According to optB86b-vdW, MgZnScAlS$_5$ [P2$_1$/m] has a magnetic moment per atom of 0.00 μ_B/atom.
According to r2SCAN, Ca$_3$GeS$_5$ [Pnma] has a magnetic moment per atom of 0.00 μ_B/atom.
According to r²SCANh, yttrium orthoscandate (YScO$_3$) [R3c] has a magnetic moment per atom of 0.00 μ_B/atom.
According to r2SCAN, Ba$_5$CAs$_2$ [P-3] (remark: the magnetic order is undecided) has a magnetic moment per atom of 0.08 μ_B/atom.
According to r2SCAN, CdAuS$_2$ [Cmmm] has a magnetic moment per atom of 0.00 μ_B/atom.
According to r²SCAN+rVV10, Fr$_2$RbSb [F-43m] has a magnetic moment per atom of 0.00 μ_B/atom.
According to r²SCAN+rVV10, chalcopyrite BeGeAs$_2$ has a magnetic moment per atom of 0.00 μ_B/atom.
According to r²SCAN+rVV10, CuTi$_2$SbO$_6$ [Pbca] has a magnetic moment per atom of 0.00 μ_B/atom.
At the r²SCAN+rVV10 level, Ti$_2$VTeSe$_4$ [C2/m] shows a magnetic moment per atom of 0.06 μ_B/atom.
According to r2SCAN, TaVWCrAgAl [P4/nmm] (remark: the magnetic order is undecided) has a magnetic moment per atom of 0.00 μ_B/atom.
According to vdW-DF-cx, gallium monoselenide (GaSe) [I-4] has a magnetic moment per atom of 0.00 μ_B/atom.
At the PBEsol level, chromium disilicide (CrSi$_2$) [I4/mmm] shows a magnetic moment per atom of 0.00 μ_B/atom.
According to r2SCAN, B5C2 [C2/c] has a magnetic moment per atom of 0.00 μ_B/atom.
At the r2SCAN level, PbZrF$_8$ [I-4m2] shows a magnetic moment per atom of 0.00 μ_B/atom.
According to r2SCAN, Co$_5$Pd$_3$ [Cmmm] has a magnetic moment per atom of 1.36 μ_B/atom.
According to r2SCAN, Fe$_3$Co$_2$Ni [P4/mmm] has a magnetic moment per atom of 2.24 μ_B/atom.
At the r2SCAN level, Mn$_2$Pd [Cmcm] shows a magnetic moment per atom of 0.00 μ_B/atom.
At the r²SCAN+U level, NaCuO2 [Cmcm] shows a magnetic moment per atom of 0.00 μ_B/atom.
At the r2SCAN level, TiMn$_2$C$_2$ [P-3m1] shows a magnetic moment per atom of 0.79 μ_B/atom.
According to r²SCAN+U, AgCo$_2$O$_4$ [Pbcm] has a magnetic moment per atom of 0.00 μ_B/atom.
According to r²SCAN+rVV10, Y$_2$TaS$_5$ [P-3] (remark: the magnetic order is undecided) has a magnetic moment per atom of 0.01 μ_B/atom.
At the r²SCAN+rVV10 level, Cs$_8$AuIn$_8$Ga$_3$ [R-3c] shows a magnetic moment per atom of 0.00 μ_B/atom.
At the r²SCAN+rVV10 level, BaPbSn [P21/m] shows a magnetic moment per atom of 0.00 μ_B/atom.
According to r2SCAN, RbVF$_3$ [P6$_3$/mmc] has a magnetic moment per atom of 0.00 μ_B/atom.